hybrid DFT (HSE06) predicts that In2Al3As2Sb3 (R3m) (-1.5% biaxial strain in the (0001) plane) has a cell volume per atom of 28.3 Å^3/atom.